First-principles data

Calculations on a (110) thin film of TiNbO4 (approximately 7 Å in thickness, {100}-oriented with respect to the parent tetragonal axes) with TM yield an electronic density of states near the Fermi level (within about 0.2 eV) of 0.280 states/eV per atom.
Calculations on the (10-10) surface of Y3PdIn2Al3 (P-62m, No. 189) (18.5 Å thick film) with HSE06 yield an electronic density of states near the Fermi level (within about 0.2 eV) of 0.394 states/eV per atom.
With HSE06, we obtain for the (100) surface of AgCu4 (P4/nmm, No. 129) (10.8 Å thick film) an electronic density of states near the Fermi level (within about 0.2 eV) of 0.238 states/eV per atom.
With HSE06, we obtain for the (10-10) surface of Mg2RhSi (P63/mmc, No. 194) (10.8 Å thick film) (remark: doubtful) an electronic density of states near the Fermi level (within about 0.2 eV) of 0.316 states/eV per atom.
Calculations on the (10-10) surface of BaSr2Au6 (P6/mmm, No. 191) (7.1 Å thick film) with PBEsol (remark: doubtful) yield an electronic density of states near the Fermi level (within about 0.2 eV) of 0.266 states/eV per atom.
With PBEsol, we obtain for a (100) thin film of Cr4Ru (roughly 10 Å in thickness, a {210} face of the cubic parent, outermost chromium substituted with tantalum) an electronic density of states near the Fermi level (within about 0.2 eV) of 1.151 states/eV per atom, a spin polarization near E_F of -3.53 % and a maximum spin magnetic moment on a single atom of 0.280 Bohr magnetons.
Calculations on the (100) surface of Ru5Ir4 (I4/mmm, No. 139) (8.0 Å thick film) with HSE06 yield an electronic density of states near the Fermi level (within about 0.2 eV) of 0.971 states/eV per atom.
With PBEsol, we obtain for the (010) surface of MnTiVS4 (Cm, No. 8) (6.5 Å thick film) (remark: doubtful) an electronic density of states near the Fermi level (within about 0.2 eV) of 0.628 states/eV per atom, a spin polarization near E_F of -17.50 % and a maximum spin magnetic moment on a single atom of 2.884 Bohr magnetons.
With HSE06, we obtain for the (010) surface of YIrGe (Pnma, No. 62) (6.4 Å thick film) an electronic density of states near the Fermi level (within about 0.2 eV) of 0.402 states/eV per atom.
With r2SCAN, we obtain for the (110) surface of ZrNb2Mo (P4/mmm, No. 123) (6.8 Å thick film) an electronic density of states near the Fermi level (within about 0.2 eV) of 1.181 states/eV per atom.
Calculations on the (010) surface of Pd4Te (Fdd2, No. 43) (9.9 Å thick film) with TM yield an electronic density of states near the Fermi level (within about 0.2 eV) of 0.856 states/eV per atom.
Calculations on the (110) surface of HfZr4Zn5 (P4/mmm) (7.0 Å film) with PBEsol yield an electronic density of states near the Fermi level (within about 0.2 eV) of 1.053 states/eV per atom.
Calculations on a (0001) film of Au2Ag3 (about 12 Å thick ({111} on the underlying cubic axes), with Li for the outermost Ag) with LDA+SOC yield an electronic density of states near the Fermi level (within about 0.2 eV) of 0.386 states/eV per atom.
With HISS, we obtain for the (010) surface of TaPd2 (Immm, No. 71) (3.8 Å thick film) an electronic density of states near the Fermi level (within about 0.2 eV) of 0.575 states/eV per atom.
Calculations on a (110) thin film of CaScAu4 (thickness ~10 Å, Ag replacing the outermost Au atoms) with HISS yield an electronic density of states near the Fermi level (within about 0.2 eV) of 0.441 states/eV per atom.
With MS0, we obtain for the (101) surface of MgHf2Ir3 (P4/mmm, No. 123) (9.0 Å thick film) an electronic density of states near the Fermi level (within about 0.2 eV) of 0.490 states/eV per atom.
With SG4, we obtain for AgNiS2 (P63/mmc) an electronic density of states near the Fermi level (within about 0.2 eV) of 0.641 states/eV per atom.
With r2SCAN, we obtain for the (110) surface of Ru3Ir2NiAl2 (P4/mmm, No. 123) (3.9 Å thick film) an electronic density of states near the Fermi level (within about 0.2 eV) of 1.560 states/eV per atom.
With HSE06, we obtain for the (100) surface of Y2RhAl4Ge2 (I4/mmm) (4.2 Å film) an electronic density of states near the Fermi level (within about 0.2 eV) of 0.384 states/eV per atom.
With HSE03, we obtain for AgIn8 (I4/mmm) an electronic density of states near the Fermi level (within about 0.2 eV) of 0.408 states/eV per atom.
Calculations on the (110) surface of FeCoNi3 (Cmcm, No. 63) (13.8 Å thick film) with BEEF-vdW yield an electronic density of states near the Fermi level (within about 0.2 eV) of 1.003 states/eV per atom, a spin polarization near E_F of -71.45 % and a maximum spin magnetic moment on a single atom of 2.871 Bohr magnetons.
With PBEsol, we obtain for the (001) surface of Sc8Ta (I4/mmm, No. 139) (9.0 Å thick film) an electronic density of states near the Fermi level (within about 0.2 eV) of 1.614 states/eV per atom.
With LDA, we obtain for an isolated sheet of VTe4 (P4/nbm, No. 125) (1 monolayer) an electronic density of states near the Fermi level (within about 0.2 eV) of 0.264 states/eV per atom and a maximum spin magnetic moment on a single atom of 1.733 Bohr magnetons.
With r2SCAN, we obtain for the (100) surface of Co2NiAl5 (I4mm, No. 107) (5.9 Å thick film) an electronic density of states near the Fermi level (within about 0.2 eV) of 0.563 states/eV per atom.
With PBEsol+SOC, we obtain for the (10-10) surface of UHg2 (P6/mmm, No. 191) (4.4 Å thick film) an electronic density of states near the Fermi level (within about 0.2 eV) of 2.120 states/eV per atom, a maximum spin magnetic moment on a single atom of 2.915 Bohr magnetons and a magnitude of the largest atomic orbital magnetic moment of 2.314 Bohr magnetons.
Calculations on the (110) surface of MgFe4Rh5 (P4/mmm, No. 123) (4.2 Å thick film) with HSE03 yield an electronic density of states near the Fermi level (within about 0.2 eV) of 0.414 states/eV per atom, a spin polarization near E_F of -41.41 % and a maximum spin magnetic moment on a single atom of 3.646 Bohr magnetons.
With SG4, we obtain for a (001) film of LaRuSn (about 10 Å thick (on the ordered crystal's own axes), with Ce for the outermost La) an electronic density of states near the Fermi level (within about 0.2 eV) of 1.077 states/eV per atom.
Calculations on the (110) surface of Hf3Ru2Ni (P4/mmm, No. 123) (4.5 Å thick film) with r2SCAN yield an electronic density of states near the Fermi level (within about 0.2 eV) of 0.592 states/eV per atom.
Calculations on the (101) surface of Ca4SnP (P4/mmm, No. 123) (16.4 Å thick film) with r2SCAN+SOC yield an electronic density of states near the Fermi level (within about 0.2 eV) of 0.372 states/eV per atom.
With WC, we obtain for a (110) film of LaYRuCu (about 7 Å thick, with Au for the outermost Cu) an electronic density of states near the Fermi level (within about 0.2 eV) of 0.634 states/eV per atom.
With PBEsol, we obtain for a (001) film of LaZn2In (about 8 Å thick (on the ordered crystal's own axes), with Al for the outermost In) an electronic density of states near the Fermi level (within about 0.2 eV) of 0.602 states/eV per atom.
Calculations on the (001) surface of CuIn2Sb2 (P21/c, No. 14) (5.6 Å thick film) with r2SCAN (remark: doubtful) yield an electronic density of states near the Fermi level (within about 0.2 eV) of 0.260 states/eV per atom.